PBE0-D3(BJ) on r2SCAN+rVV10 geometries predicts that the reaction Ge-O + CH3OH → Ge-OCH3 + H-O of one molecule with one Ge-O bond in non-crystalline GeO2 (local geometry of one site selected for a low transition state: Ge–O 1.75 Å, Ge–O–Ge 113°, 4 O nearest neighbours at the attacked Ge, 2 Ge at the leaving O) (remark: not checked against measurements; a learned potential made the glass) has a pre-reactive complex energy relative to the separated reactants (free molecule and empty glass) of -0.61 eV.
r2SCAN+rVV10 predicts that hydroxylated α-Al2O3(1-102), with 4.1 terminal OH and 4.1 bridging OH per nm², after adsorbing 1.6 HCl per nm² (1.22 nm^2 surface supercell) (remark: from a provisional projection; the starting surface has a lower form) has a mean ICOHP in the starting surface of the aluminum–oxygen back bonds that remain intact, surface Al subsequently bonded to 1 added Cl of -4.15 eV and a bond-averaged ICOHP for intact back bonds from surface Al with 1 added Cl to neighboring O, after modification of -4.48 eV.
HSE06 + transition-state theory with a kT/h prefactor gives a near-interface Si dangling bond with one Si–Si and two Si–O back bonds in a stack of SiO2 on Si0.75Ge0.25(110) coherently strained to Si (1.4 Å into the amorphous SiO2 from interface 1, total charge 0, reaction: Si-H + HCl → Si-Cl + H2) (remark: one path at one site in one model; not checked against measurements) a log10(k_forward [s⁻¹]), ZPE included, at 125 °C of -3.1 and a log10(k_forward [s⁻¹]), ZPE included, at 400 °C of 3.7.
ωB97X-D3(BJ) gives the product complex of the gas-phase ligand exchange GaF3 + In(CH3)3 → Ga(CH3)F2 + In(CH3)2F (singlet) an In-F internuclear distance for the bond formed in going from reactants to products of 2.20 Å and a Mayer bond order (MBO) of the In–F bond created during the reaction of 0.29.